Simulation summary

formula	symmetry	case	method	remark	defect formation energy [eV]
AsIn₆NP₄	R3, No. 146	neutral As_{In} center (site 1 of 4), 24-atom supercell, elemental reference states	r²SCAN+rVV10	-	2.0
Pb6CdSnS8	P2/m	neutral S vacancy (next to 1 Cd and 5 Pb), 32-atom cell, from the pure elements	DFT-HSE06	doubtful: it includes the strain energy of another functional's geometry	2.3
Au₃Ca₂Zn₆	P31m, No. 157	neutral v_{Au} center, 33-atom supercell, elemental reference states	r²SCAN+SOC	doubtful: it includes the strain energy of another functional's geometry	1.5
ZrNb3N4	P-6m2	neutral Nb vacancy (site 1 of 2), 32-atom cell, from the pure elements	DFT-r2SCAN	-	3.1
Hf₂MoPt	P4/mmm, No. 123	neutral Pt_{Hf} center, 32-atom supercell, elemental reference states	DFT-PBEsol	-	0.8
FeNi₁₂Pt₃	I4/mmm, No. 139	neutral v_{Pt} center (site 1 of 2), 32-atom supercell, elemental reference states	DFT-PBEsol	-	2.3
C₂SiZr	P3m1, No. 156	neutral Liᵢ center, 36-atom supercell, elemental reference states	r²SCAN+D3(BJ)	-	0.6
ScPdIn5	P4/mmm	neutral Sc vacancy, 28-atom cell, from the pure elements	DFT-HSE06	doubtful: it includes the strain energy of another functional's geometry	1.1